DFT-PBEsol run on VZr3C2P2 (P-3m1, no. 164) finished: formation energy per atom = -1.04 eV atom⁻¹
SevenNet-l3i5 (machine-learned potential) run on K3SiBr7 (P4/mbm, no. 127) finished: formation energy per atom = -1.29 eV atom⁻¹
r2SCAN+rVV10 run on PtTi2ZrSi4 (Pm, no. 6) (remark: doubtful: it includes the strain energy of another functional's geometry) finished: formation energy per atom = -0.64 eV atom⁻¹
DFT (LDA) run on AgHf (P4/nmm, no. 129) (remark: doubtful: it includes the strain energy of another functional's geometry) finished: formation energy per atom = -0.17 eV atom⁻¹
DFT-PBEsol run on HfZrCuAgSn4 (Pmm2) finished: formation energy per atom = -0.31 eV atom⁻¹
DFT-PBEsol run on SrAuAl2Ge (I4mm) finished: formation energy per atom = -0.61 eV atom⁻¹
DFT-PBEsol run on FeYGe (P4/nmm, no. 129) finished: formation energy per atom = -0.61 eV atom⁻¹
r2SCAN+D3(BJ) run on FeCl2F6 (R-3, no. 148) (remark: doubtful) finished: formation energy per atom = -1.38 eV atom⁻¹
DFT (LDA) run on Sc4Si3GeO14 (R-3m) (remark: doubtful: it includes the strain energy of another functional's geometry) finished: formation energy per atom = -3.37 eV atom⁻¹
PET-OMat-S (machine-learned potential) run on TaNb3As2N2 (Cm) finished: formation energy per atom = -0.65 eV atom⁻¹
DFT-PBEsol run on TiFePb (Cmcm) finished: formation energy per atom = 0.12 eV atom⁻¹
PET-OMat-S (machine-learned potential) run on In5CuAu4 (P3m1, no. 156) finished: formation energy per atom = -0.10 eV atom⁻¹
DFT (r2SCAN) run on sodium tetrathioarsenate (I-43m, no. 217) finished: formation energy per atom = -0.94 eV atom⁻¹
rev-vdW-DF2 run on PtTeSe4 (C2/m, no. 12) (remark: doubtful: it includes the strain energy of another functional's geometry) finished: formation energy per atom = -0.13 eV atom⁻¹
hybrid DFT (HSE06) run on IrCe5LaSe2 (Amm2, no. 38) (remark: doubtful: it includes the strain energy of another functional's geometry) finished: formation energy per atom = -1.00 eV atom⁻¹
SevenNet-0 (machine-learned potential) run on CuNiLa2 (P4/mmm, no. 123) finished: formation energy per atom = -0.23 eV atom⁻¹
DFT-PBEsol run on Ca2Sr2SiGe (P-4m2) finished: formation energy per atom = -0.47 eV atom⁻¹
PET-OMat-S (machine-learned potential) run on RhNiAl3 (P3m1, no. 156) finished: formation energy per atom = -0.72 eV atom⁻¹
DFT (r2SCAN) run on Ta2LaSi2C (P4/mmm, no. 123) finished: formation energy per atom = -0.68 eV atom⁻¹
DFT (r2SCAN) run on TiBaS4 (C2/c, no. 15) finished: formation energy per atom = -1.54 eV atom⁻¹
DFT (r2SCAN) run on Ni3Si (Pm-3m) finished: formation energy per atom = -0.44 eV atom⁻¹ [observed: formation enthalpy = -35.5 kcal/mol, or -0.385 eV/atom (298 K)]
SCAN run on AgHg2RhMg4 (R-3m, no. 166) (remark: doubtful: it includes the strain energy of another functional's geometry) finished: formation energy per atom = -0.39 eV atom⁻¹
DFT-PBEsol run on Rb3NaS2 (P-4m2) finished: formation energy per atom = -0.98 eV atom⁻¹
PET-OMAD-S (machine-learned potential) run on ZrCu2Cs2Te4 (P1, no. 1) finished: formation energy per atom = -0.62 eV atom⁻¹
DFT (LDA) run on Zr2Mn2CGe2 (I4/mmm, no. 139) finished: formation energy per atom = -0.66 eV atom⁻¹
DFT (r2SCAN) run on Pt4MoNb5 (P4/mmm, no. 123) finished: formation energy per atom = -0.42 eV atom⁻¹
DFT (r2SCAN) run on TaRu4Al3 (P4/mmm) finished: formation energy per atom = -0.79 eV atom⁻¹
RPA@r2SCAN run on In2AlP2Sb (P-3m1) finished: formation energy per atom = -0.14 eV atom⁻¹
DFT-PBEsol run on InAuAgBa2 (Imm2, no. 44) finished: formation energy per atom = -0.48 eV atom⁻¹
SevenNet-0 (machine-learned potential) run on MgAs4Se8 (C2/m, no. 12) (remark: doubtful: it includes the strain energy of another functional's geometry) finished: formation energy per atom = -0.17 eV atom⁻¹
hybrid DFT (HSE06) run on AgCdAlTe3 (Cm) finished: formation energy per atom = -0.51 eV atom⁻¹
DFT-PBEsol run on Cd2Na2PSb (R3m, no. 160) finished: formation energy per atom = -0.25 eV atom⁻¹